First-principles data

At the r²SCAN+rVV10 level, the (001) surface of Cr2 Pt4 Rh3 (C2/m) (15.3 Å thick film) (remark: not the ground state; doubtful) shows a density of states within about 0.2 eV of the Fermi level of 1.101 states/eV per atom, a spin polarisation near the Fermi level of 35.02 % and a largest spin moment on one atom of 3.210 μB.
According to r2SCAN, the Hf_Sn defect in Cu2 S4 Sn1 Zn1 (I-42m) (sublattice concentration 1/4) has a substitution energy of -2.99 eV.
At the HSE06 level, Bi1 Cu4 Sb3 Sr4 (Imm2) shows a formation energy of -0.81 eV per atom.
At the SCAN+rVV10 level, Ga5PAs4 (I-4m2) (remark: doubtful: it includes the strain energy of another functional's geometry) shows a formation energy of -0.37 eV per atom.
At the rVV10 level, the (11-20) surface of O6 Sn1 Sr1 Te1 (P312) (10.7 Å thick film) shows a computed band gap of 1.76 eV.
At the r2SCAN level, the (11-20) surface of Mo3 Ti2 (R-3m) (13.2 Å thick film) shows a mean distance to the nearest neighbour of 2.617 Å, a distance between the film's outermost nuclei of 10.95 Å and a shortest distance between two atoms of 2.552 Å.
At the r2SCAN level, the Hg_Zn defect in Au2 Mg3 Sc2 Zn1 (P-4m2) (sublattice concentration 1/4) shows a density of states within about 0.4 eV of the Fermi level of 0.460 states/eV per atom.
At the HSE06 level, a neutral C interstitial in Cs2LiCoC6N6 (Fm-3m) (32-atom cell, from the pure elements) shows a formation energy of 7.65 eV.